Calculated properties

Task: estimate the optPBE-vdW result for Y3MnAl3Pb2 in P-62m.
Answer: E_form -0.4 eV per atom

Q: What does r2SCAN give for MgCePd₂P₂ in P-3m1, No. 164?
A: The E_form is -1.0 eV per atom.

Q: What does MS-B86bl give for Hf₂TaVCr₈ in P-4m2, No. 115?
A: The E_form is 0.1 eV per atom.

Q: What does r2SCAN give for Cu₂ZnSiSSe₃ in Cm, No. 8 (Cm ordering, 50% unlike pairs)?
A: The E_form is -0.5 eV per atom.

Task: estimate the r2SCAN result for Sc₄NbP₅ in Immm, No. 71.
Answer: E_form -1.5 eV per atom

In the lab, AgGaTe2 (I-42d) shows a formation enthalpy of -140.2 kJ/mol, or -0.3633 eV/atom.
Task: estimate the AM05 result for chalcopyrite silver gallium telluride.
Answer: E_form -0.3 eV per atom

Task: estimate the r2SCAN result for Nd₂Cu₂Cd in Immm, No. 71 (remark: doubtful: it includes the strain energy of another functional's geometry).
Answer: E_form -0.2 eV per atom

Task: estimate the HSE06 result for FePd₃Au in Cmcm, No. 63.
Answer: E_form -0.3 eV per atom